{"compound": "PtCuAl2", "space_group": "Fm-3m", "method": "DFT (r2SCAN)", "shear modulus G [GPa]": 45.1, "elastic modulus [GPa]": 124, "Poisson's ratio ν": 0.38, "crystal density [g cm⁻³]": 9.49, "B [GPa]": 173, "elastic anisotropy (universal index)": 9.1}
{"compound": "ordered W0.8125Mo0.1875", "space_group": "Amm2", "method": "DFT (r2SCAN)", "shear modulus G [GPa]": 156, "elastic modulus [GPa]": 400, "Poisson's ratio ν": 0.29, "crystal density [g cm⁻³]": 17.5, "B [GPa]": 311, "elastic anisotropy (universal index)": 0.04}
{"compound": "Ba2MgSn3", "space_group": "Cm", "method": "DFT (r2SCAN)", "shear modulus G [GPa]": 21.9, "elastic modulus [GPa]": 53.3, "Poisson's ratio ν": 0.22, "crystal density [g cm⁻³]": 5.12, "B [GPa]": 29.3, "elastic anisotropy (universal index)": 0.60}
{"compound": "Fe13Co3", "space_group": "P4/mmm", "method": "DFT (r2SCAN)", "shear modulus G [GPa]": 89.6, "elastic modulus [GPa]": 233, "Poisson's ratio ν": 0.30, "crystal density [g cm⁻³]": 8.15, "B [GPa]": 192, "elastic anisotropy (universal index)": 0.70}
{"compound": "ZnIn", "space_group": "P63/mmc", "method": "DFT (r2SCAN)", "shear modulus G [GPa]": 20.3, "elastic modulus [GPa]": 54.2, "Poisson's ratio ν": 0.34, "crystal density [g cm⁻³]": 7.10, "B [GPa]": 55.0, "elastic anisotropy (universal index)": 3.0}
{"compound": "BaSnSb2", "space_group": "I4/mcm", "method": "r²SCAN+rVV10", "shear modulus G [GPa]": 21.2, "elastic modulus [GPa]": 53.2, "Poisson's ratio ν": 0.26, "crystal density [g cm⁻³]": 6.20, "B [GPa]": 36.3, "elastic anisotropy (universal index)": 0.12}
{"compound": "LaIr2", "space_group": "Fd-3m", "method": "DFT (r2SCAN)", "shear modulus G [GPa]": 68.1, "elastic modulus [GPa]": 182, "Poisson's ratio ν": 0.34, "crystal density [g cm⁻³]": 15.2, "B [GPa]": 187, "elastic anisotropy (universal index)": 0.23}
{"compound": "NbGa", "space_group": "I4_1/amd", "method": "DFT (r2SCAN)", "shear modulus G [GPa]": 77.5, "elastic modulus [GPa]": 202, "Poisson's ratio ν": 0.30, "crystal density [g cm⁻³]": 8.17, "B [GPa]": 168, "elastic anisotropy (universal index)": 1.2}
{"compound": "K2Th(AsO4)2", "space_group": "P2_1/c", "method": "DFT (r2SCAN)", "shear modulus G [GPa]": 30.2, "elastic modulus [GPa]": 75.2, "Poisson's ratio ν": 0.25, "crystal density [g cm⁻³]": 4.94, "B [GPa]": 47.9, "elastic anisotropy (universal index)": 0.55}
{"compound": "Y5ScIn3", "space_group": "P-62m", "method": "DFT (r2SCAN)", "shear modulus G [GPa]": 31.9, "elastic modulus [GPa]": 80.9, "Poisson's ratio ν": 0.27, "crystal density [g cm⁻³]": 5.57, "B [GPa]": 57.6, "elastic anisotropy (universal index)": 0.36}
{"compound": "Ca3(BO3)As", "space_group": "P6_3/mmc", "method": "DFT (r2SCAN)", "shear modulus G [GPa]": 48.3, "elastic modulus [GPa]": 118, "Poisson's ratio ν": 0.22, "crystal density [g cm⁻³]": 3.12, "B [GPa]": 68.0, "elastic anisotropy (universal index)": 0.35}
{"compound": "Nb3S2", "space_group": "I4/mmm", "method": "r²SCAN+rVV10", "shear modulus G [GPa]": 64.5, "elastic modulus [GPa]": 154, "Poisson's ratio ν": 0.19, "crystal density [g cm⁻³]": 6.61, "B [GPa]": 46.6, "elastic anisotropy (universal index)": 4.7}
{"compound": "Ba2Sc2Si2O", "space_group": "I4/mmm", "method": "r²SCAN+rVV10", "shear modulus G [GPa]": 34.6, "elastic modulus [GPa]": 82.8, "Poisson's ratio ν": 0.19, "crystal density [g cm⁻³]": 4.27, "B [GPa]": 40.8, "elastic anisotropy (universal index)": 1.7}
{"compound": "BaSr5Bi4", "space_group": "C2/m", "method": "r²SCAN+rVV10", "shear modulus G [GPa]": 13.7, "elastic modulus [GPa]": 35.1, "Poisson's ratio ν": 0.28, "crystal density [g cm⁻³]": 5.68, "B [GPa]": 25.5, "elastic anisotropy (universal index)": 1.8}
{"compound": "Y3AsS2", "space_group": "P-3m1", "method": "DFT (r2SCAN)", "shear modulus G [GPa]": 56.4, "elastic modulus [GPa]": 141, "Poisson's ratio ν": 0.25, "crystal density [g cm⁻³]": 5.04, "B [GPa]": 91.9, "elastic anisotropy (universal index)": 1.0}
{"compound": "Ga7Al5", "space_group": "C2/m", "method": "DFT (r2SCAN)", "shear modulus G [GPa]": 8.8, "elastic modulus [GPa]": 25.5, "Poisson's ratio ν": 0.44, "crystal density [g cm⁻³]": 5.12, "B [GPa]": 67.3, "elastic anisotropy (universal index)": 2.6}
{"compound": "SrCu4Ag", "space_group": "Cmmm", "method": "DFT (r2SCAN)", "shear modulus G [GPa]": 33.1, "elastic modulus [GPa]": 88.1, "Poisson's ratio ν": 0.33, "crystal density [g cm⁻³]": 7.41, "B [GPa]": 86.4, "elastic anisotropy (universal index)": 0.49}
{"compound": "RbPrTe4", "space_group": "P4/nbm", "method": "r²SCAN+rVV10", "shear modulus G [GPa]": 17.8, "elastic modulus [GPa]": 44.3, "Poisson's ratio ν": 0.25, "crystal density [g cm⁻³]": 5.57, "B [GPa]": 27.3, "elastic anisotropy (universal index)": 1.1}
{"compound": "Ni9Cu2Ga", "space_group": "P4/mmm", "method": "DFT (r2SCAN)", "shear modulus G [GPa]": 83.8, "elastic modulus [GPa]": 221, "Poisson's ratio ν": 0.32, "crystal density [g cm⁻³]": 9.27, "B [GPa]": 204, "elastic anisotropy (universal index)": 1.4}
{"compound": "spinel CuNi2S4", "method": "DFT (r2SCAN)", "shear modulus G [GPa]": 41.7, "elastic modulus [GPa]": 111, "Poisson's ratio ν": 0.33, "crystal density [g cm⁻³]": 4.72, "B [GPa]": 110, "elastic anisotropy (universal index)": 0.46, "experiment": "density = 4.76 g/cm³ (fletcherite)"}
{"compound": "NdTiGe", "space_group": "P4/nmm", "method": "DFT (r2SCAN)", "shear modulus G [GPa]": 48.6, "elastic modulus [GPa]": 121, "Poisson's ratio ν": 0.24, "crystal density [g cm⁻³]": 6.46, "B [GPa]": 78.4, "elastic anisotropy (universal index)": 0.45}
{"compound": "C16H17NO", "space_group": "P21", "method": "r²SCAN+rVV10", "shear modulus G [GPa]": 6.6, "elastic modulus [GPa]": 17.0, "Poisson's ratio ν": 0.28, "crystal density [g cm⁻³]": 1.32, "B [GPa]": 13.0, "elastic anisotropy (universal index)": 0.46}
{"compound": "Ba2ScWO6", "space_group": "R-3m", "method": "r²SCAN+U", "shear modulus G [GPa]": 55.3, "elastic modulus [GPa]": 149, "Poisson's ratio ν": 0.35, "crystal density [g cm⁻³]": 7.22, "B [GPa]": 163, "elastic anisotropy (universal index)": 2.8}
{"compound": "La2ZnGa", "space_group": "P4/mmm", "method": "DFT (r2SCAN)", "shear modulus G [GPa]": 25.5, "elastic modulus [GPa]": 65.4, "Poisson's ratio ν": 0.28, "crystal density [g cm⁻³]": 6.41, "B [GPa]": 50.5, "elastic anisotropy (universal index)": 0.53}